First-principles data

orthorhombic In5P4As (No. 44) / r2SCAN+D3(BJ) / CBM effective mass 0.06 m_0
KLaSeTe (R3m) / DFT-r2SCAN / CBM effective mass 0.63 m_0
monoclinic Ga2AlAu3O6 (No. 12) / DFT-r2SCAN / CBM effective mass 0.45 m_0
triclinic Cd2Li2BrCl5 (No. 1) / AM05 / CBM effective mass 0.41 m_0
trigonal MgCsSbBr6 (No. 149) / DFT-r2SCAN (remark: doubtful) / CBM effective mass 1.21 m_0
monoclinic In5YO9 (No. 8) / DFT-PBEsol / CBM effective mass 0.20 m_0
rhombohedral HgPbNa2Cl6 (No. 146) / DFT-r2SCAN / CBM effective mass 1.00 m_0
monoclinic Ag2Na4Rb2SO3 (No. 6) / DFT (LDA) / CBM effective mass 0.68 m_0
Ga2TeS5 (P1) / DFT-r2SCAN / CBM effective mass 0.88 m_0
MgSnS3 (R-3) / HLE17 / CBM effective mass 0.20 m_0
tetragonal aluminum orthoniobate (AlNbO4) (No. 109) / DFT-r2SCAN / CBM effective mass 2.00 m_0
SrCdAsI (R-3m) / HSE06+D3(BJ) / CBM effective mass 0.17 m_0
trigonal Ag2CaS2 (No. 164) / DFT-PBEsol / CBM effective mass 0.15 m_0
Be2Zn2SeTe3 (Cm) / DFT-r2SCAN / CBM effective mass 0.22 m_0
tetragonal K2Ca2SbBi (No. 99) / SCAN / CBM effective mass 0.22 m_0
rhombohedral AuBa2P (No. 166) / DFT-r2SCAN / CBM effective mass 0.32 m_0
monoclinic Sb2PS2 (No. 12) / r2SCAN+SOC / CBM effective mass 0.20 m_0
cubic AlAuTi (No. 216) / DFT-PBEsol / CBM effective mass 0.59 m_0
Sr2BaPbTe4 (P2/m) / HLE16 (remark: doubtful) / CBM effective mass 0.39 m_0
NaLiTe (F-43m) / AM05 / CBM effective mass 0.24 m_0
CdZn7S4Se4 (P3m1) / DFT-PBEsol / CBM effective mass 0.12 m_0
rhombohedral Pb3Ge2Se2Te3 (No. 160) / DFT-r2SCAN / CBM effective mass 0.21 m_0
monoclinic BiLi2SbTe4 (No. 10) / DFT (LDA) / CBM effective mass 0.14 m_0
monoclinic ZrZnIn2N4 (No. 6) / SCAN+rVV10 / CBM effective mass 0.20 m_0